First-principles data

| compound | case | theory | remark | result |
|---|---|---|---|---|
| hydroxylated monoclinic HfO2(-111), with 2.3 terminal OH and 2.3 bridging OH per nm² | reaction O-H* + PCl3 → O-PCl2* + HCl (first ligand exchange), 1.31 nm² surface cell | r²SCAN+rVV10 | not checked against measurements | initial-state adsorption energy ΔE_ads (negative if energetically favourable) -0.93 eV; ΔE_rxn (separated reactants → separated products) -1.37 eV |
| otherwise H-covered GaN(0001) | reaction H2O(g) + Cl* → OH* + HCl(g) (exchange with a surface group; the molecule's H atom bonds to the surface group's Cl atom, and the rest of the molecule stays on the surface) at a surface Ga atom, H on three top atoms in four, a neighbouring Ga bears H, 1.05 nm² cell | HSE06-D3(BJ)//r²SCAN+rVV10 | not checked against measurements | binding energy before reaction (negative if bound) -1.56 eV; ΔE_rxn from the separated reactants to the separated products 0.96 eV |
| Ge(100)-(2×1):H, one H per surface dimer atom | reaction Ge-H* + SiH(NMe2)3 → Ge-SiH(NMe2)2* + HNMe2 (ligand exchange on a hydrogen-ended surface), surface cell area 1.28 nm² | rev-vdW-DF2//r²SCAN+rVV10 | not checked against measurements | binding energy before reaction (negative if bound) -0.51 eV; ΔE_rxn from the separated reactants to the separated products -0.08 eV; E_rxn with the gaseous product still adsorbed, relative to the separated reactants 0.02 eV |
| amorphous SiO2 at a free-OH density of 1.4 nm⁻² | ligand transfer O* + SOF2 → O-SOF* + F*, which hands F to a top Si atom (originally bonded to 4 O), surface unit cell of 1.45 nm² | r²SCAN+rVV10 | not checked against measurements; one patch of a glass that a learned potential made; the site is in a strained three-membered ring; the surface is metastable, as it has a lower form | initial-state adsorption energy E_ads (negative values indicate binding) -0.50 eV; reaction energy relative to the separated reactants -1.97 eV |
| clean (111)B surface of InAs with 2×2 reconstruction | reaction SiH4(g) → SiH3* + H* (dissociative adsorption) at two atoms of one trimer (bare As and bare As), surface cell area 1.92 nm² | r²SCAN+rVV10 | not checked against measurements | binding energy before reaction (negative if bound) -0.28 eV |
| AlN(10-10) with every surface Al capped by one NH2 and every surface N by one H | reaction N-AlEt2* + NH2 → N-AlEt(CH2CH2)* + NH3 (hydrogen abstraction by a radical; following N-H* + AlEt3 → N-AlEt2* + C2H6; the grafted Al is bonded to one N and one NH2 of the surface), 0.93 nm² surface cell | r²SCAN+rVV10 | not checked against measurements; no other adsorption site was searched | initial-state adsorption energy ΔE_ads (negative if energetically favourable) -0.41 eV |
| chlorinated α-Al2O3(0001), with 5.1 terminal Cl and 5.1 bridging OH per nm² | reaction O-H* + SiH(NMe2)3 → O-SiH(NMe2)2* + HNMe2 (first ligand exchange), 1.37 nm² cell | ωB97M-V//r²SCAN+rVV10 | not checked against measurements | binding energy before reaction (negative if bound) -0.55 eV; ΔE_rxn from the separated reactants to the separated products 0.73 eV; energy of the separated products relative to the separated reactants, at the best site found -0.19 eV; E_rxn with the gaseous product still adsorbed, relative to the separated reactants 0.25 eV; desorption energy of the volatile product 0.48 eV |
| bare r-TiO2(110) (r = rutile) | ligand transfer O* + SF4 → O-SF3* + F*, which hands F to a top Ti atom (originally bonded to 5 O), surface unit cell of 1.15 nm² | ωB97M-V//r²SCAN+rVV10 | not checked against measurements; sensitive to the slab's thickness | initial-state adsorption energy E_ads (negative values indicate binding) -0.88 eV; reaction energy relative to the separated reactants -1.57 eV |